DFT results

Compound; Space group; Case; Functional; Remark; Result
UPS; P4/nmm; (100) surface, 11.1 Å film; r2SCAN; -; "density of states within about 0.2 eV of the Fermi level 0.682 states/eV per atom; spin polarisation near the Fermi level 85.01 %; largest spin moment on one atom 2.328 μB"
Cu₃Ge; I4/mmm; (100)-oriented surface, 11.0 Å film; LDA; doubtful; density of states within about 0.2 eV of the Fermi level 0.294 states/eV per atom
Ge₂Te₃; R3̄m; (112̄0)-oriented surface, 8.1 Å film; PBEsol; -; density of states within about 0.2 eV of the Fermi level 0.294 states/eV per atom
Co₅NiAl₆; P2/m; (100)-oriented surface, 18.0 Å film; optB88-vdW; -; density of states within about 0.2 eV of the Fermi level 0.544 states/eV per atom
MgAu₂AgAl₂; P3̄m1; (101̄0)-oriented surface, 7.8 Å film; BLYP; -; density of states within about 0.2 eV of the Fermi level 0.250 states/eV per atom
Mg₃WRh₄; I4/mmm; (100)-oriented surface, 10.9 Å film; HSE06; -; density of states within about 0.2 eV of the Fermi level 0.306 states/eV per atom
LaPdSb2; P4/nmm; (100) surface, 8.9 Å film; PBEsol; -; density of states within about 0.2 eV of the Fermi level 0.715 states/eV per atom
NbPd; C2/m; (100) surface, 9.1 Å film; LDA; -; density of states within about 0.2 eV of the Fermi level 1.001 states/eV per atom
Pt₂Ni₅; I4/mmm; (001)-oriented surface, 12.0 Å film; LDA; -; "density of states within about 0.2 eV of the Fermi level 1.736 states/eV per atom; spin polarisation near the Fermi level -57.92 %; largest spin moment on one atom 0.668 μB"
PtAu₃; R3̄m; (112̄0)-oriented surface, 8.5 Å film; r²SCAN+SOC; doubtful; density of states within about 0.2 eV of the Fermi level 0.469 states/eV per atom
Sc₂O; -; film with its surfaces parallel to the (101) planes, about 12 Å thick; HSE06; -; density of states within about 0.2 eV of the Fermi level 0.527 states/eV per atom
PtCu2; I41/amd; (001) surface, 16.7 Å film; PBEsol; -; density of states within about 0.2 eV of the Fermi level 0.515 states/eV per atom